Computed values

According to PBEsol, BiCuNiMn2Sb [No. 25] (superlattice with 1/1 periodicity) has a mean distance from Bi to its 10 nearest neighbours of 2.851 Å.